Simulation summary

Mg₃CdZn₃O₇ (R3m, no. 160), neutral point defect V_Zn (site 3 of 3), 42-atom cell, from the pure elements by GGA-PBEsol -> defect formation enthalpy ΔH_f 5.5 eV
MoNi7 (P-6m2), neutral Ni vacancy (site 1 of 3), 24-atom cell, Mo-rich by HSE06 (remark: doubtful: it includes the strain energy of another functional's geometry) -> defect formation enthalpy ΔH_f 1.3 eV
La₂Pd₄GaAs₃ (P4̄m2, no. 115), neutral point defect Bᵢ, 30-atom cell, from the pure elements by MS-PBEl (remark: doubtful: it includes the strain energy of another functional's geometry) -> defect formation enthalpy ΔH_f 2.3 eV
YSc₂O₄ (Cmcm, no. 63), neutral point defect Oᵢ, 42-atom cell, from the pure elements by MACE-MPA-0 (machine-learned potential) -> defect formation enthalpy ΔH_f -4.0 eV
CoCl₃, neutral point defect V_Cl in a sheet, 32-atom cell, Cl-rich by r2SCAN+rVV10 (remark: doubtful: the cell isn't fully relaxed) -> defect formation enthalpy ΔH_f 3.0 eV
GaAl₆As₆Sb (R3m, no. 160), neutral point defect Ga_As (site 6 of 6), 42-atom cell, from the pure elements by PET-OMat-S (machine-learned potential) -> defect formation enthalpy ΔH_f 2.7 eV
Ti₃MoNi₄Si₄ (Pm, no. 6), neutral point defect Ti_Ni (site 1 of 4), 24-atom cell, from the pure elements by GGA-PBEsol -> defect formation enthalpy ΔH_f 1.5 eV
ZrVAt₆ (P3̄1m, no. 162), neutral point defect Zr_At, 24-atom cell, from the pure elements by rev-vdW-DF2 -> defect formation enthalpy ΔH_f 3.5 eV
Ca₂MgGa₃Al₄ (P4̄m2, no. 115), neutral point defect V_Ca, 30-atom cell, from the pure elements by HSE06 (remark: doubtful: it includes the strain energy of another functional's geometry) -> defect formation enthalpy ΔH_f 2.4 eV
Ir₅GaAl₄ (P4/mmm, no. 123), neutral point defect V_Ir (site 2 of 3), 40-atom cell, from the pure elements by GGA-PBEsol -> defect formation enthalpy ΔH_f 1.4 eV
Ti₅NbCN₅ (P3m1, no. 156), neutral point defect V_N (site 5 of 5), 48-atom cell, from the pure elements by LDA (remark: doubtful: it includes the strain energy of another functional's geometry) -> defect formation enthalpy ΔH_f 3.4 eV
Hf₃NbCN₂ (Imm2, no. 44), neutral point defect V_C, 35-atom cell, from the pure elements by GGA-PBEsol -> defect formation enthalpy ΔH_f 1.1 eV